rev-vdW-DF2 gives OH adsorbed on Si-terminated PtSi(011) (b < a < c) precovered with 7.6 O nm⁻² (A = 1.58 nm²) (remark: the surface itself rearranges; the layer rearranges into a lower form than its reference; may include a further rebuilding of the surface) a minimum bond length from adsorbed-species oxygen to surface silicon of 1.62 angstrom and an O–H bond length in the adsorbate of 0.99 angstrom.
rev-vdW-DF2 predicts that WOF4 adsorbed on Si-terminated tetragonal WSi2(112) precovered with 3.2 N(CH3)2 per nm² (1.24 nm² cell) has a minimum bond length from adsorbed-species oxygen to surface silicon of 1.81 angstrom, a length of the longest W-F bond within the adsorbed species of 1.91 angstrom and a W–O bond length in the adsorbate of 1.78 angstrom.